With HSE06 on r2SCAN geometries, we obtain for a Ga atom (neighbours O at 1.83, 1.84 and 1.91 Å; H at 1.58 Å; nearest metal Ga at 3.04 Å; 1.58 Å from the defect) at an O vacancy holding one H (charge 0; as H on metal; the missing O was bonded to 3 Ga; nearest metals Ga at 2.2 Å, Ga at 2.4 Å, Ga at 2.6 Å, Ga at 3.1 Å and Ga at 3.3 Å) in amorphous Ga₂O₃ (a-Ga₂O₃) (remark: not checked against measurements; a learned potential made the glass; this method's Ga and In couplings were 30 to 70% too small in two measured radicals; the isotropic part lacks core polarization; this form is never the stable one in HSE06) an isotropic hyperfine parameter for ⁶⁹Ga of 7.4 MHz, a principal hyperfine parameter Aii(⁶⁹Ga), smallest by absolute value of 2.3 MHz, an intermediate-magnitude ⁶⁹Ga A-tensor principal component of 2.5 MHz and a principal ⁶⁹Ga hyperfine coupling constant of largest magnitude of 17.6 MHz.
Calculations on a Ga atom (neighbours O at 1.81, 1.84, 1.86 and 1.91 Å; nearest metal Zn at 3.10 Å; 2.97 Å from the defect) at interstitial H (charge 0; as H on metal; nearest metals Zn at 1.6 Å, In at 2.0 Å, Zn at 2.5 Å, Zn at 2.7 Å and Ga at 3.0 Å) in amorphous InGaZnO₄ (a-InGaZnO₄) with LAK on r2SCAN geometries (remark: a learned potential made the glass; the structure isn't a minimum in HSE06; the isotropic part lacks core polarization; this form is never the stable one in HSE06) yield an isotropic hyperfine parameter for ⁶⁹Ga of -28.0 MHz, a principal hyperfine parameter Aii(⁶⁹Ga), smallest by absolute value of -26.9 MHz, an intermediate-magnitude ⁶⁹Ga A-tensor principal component of -28.0 MHz and a principal ⁶⁹Ga hyperfine coupling constant of largest magnitude of -29.1 MHz.
With r2SCAN meta-GGA, we obtain for a Ga atom (neighbours O at 1.83, 1.84, 1.85 and 1.87 Å; H at 2.13 Å; nearest metal Ga at 2.78 Å; 2.13 Å from the defect) at interstitial H (charge 0; as H on metal; nearest metals Ga at 2.1 Å, Ga at 2.2 Å, Ga at 2.9 Å, Ga at 2.9 Å and In at 3.1 Å) in amorphous In-Ga oxide (In:Ga = 1:5) (remark: a learned potential made the glass; the structure isn't a minimum in HSE06; this method's Ga and In couplings were 30 to 70% too small in two measured radicals; the isotropic part lacks core polarization; this form is never the stable one in HSE06) an isotropic hyperfine parameter for ⁶⁹Ga of -103 MHz, a principal hyperfine parameter Aii(⁶⁹Ga), smallest by absolute value of -96.0 MHz, an intermediate-magnitude ⁶⁹Ga A-tensor principal component of -104 MHz and a principal ⁶⁹Ga hyperfine coupling constant of largest magnitude of -109 MHz.
Calculations on a Ga atom (neighbours O at 1.83, 1.90, 2.06 and 2.10 Å; nearest metal Ga at 2.76 Å; 1.48 Å from the defect) with the most spin in its sphere at an O vacancy (charge +1; the missing O was bonded to 3 Ga; nearest metals Ga at 1.5 Å, Ga at 1.9 Å, Ga at 2.2 Å, Ga at 3.2 Å and Ga at 3.6 Å) in amorphous oxide of Ga and Zn in the atomic ratio 5:1 with r2SCAN meta-GGA (remark: not checked against measurements; a learned potential made the glass; this method's Ga and In couplings were 30 to 70% too small in two measured radicals; the isotropic part lacks core polarization; this form is never the stable one in HSE06) yield an isotropic hyperfine parameter for ⁶⁹Ga of 1490 MHz, a principal hyperfine parameter Aii(⁶⁹Ga), smallest by absolute value of 1442 MHz, an intermediate-magnitude ⁶⁹Ga A-tensor principal component of 1445 MHz and a principal ⁶⁹Ga hyperfine coupling constant of largest magnitude of 1584 MHz.